Ba4MgCr5O15 [P2/m] by PBE+U → ΔHf -2.42 eV atom⁻¹
orthorhombic Pt3SnSb2 [Cmcm] by MACE-MPA-0 (machine-learned potential) → ΔHf -0.49 eV atom⁻¹
rhombohedral KInSe2 [R-3m] by HSE06 → ΔHf -0.97 eV atom⁻¹
triclinic Ag3BiO4 [P1] by PBEsol (remark: doubtful) → ΔHf -0.34 eV atom⁻¹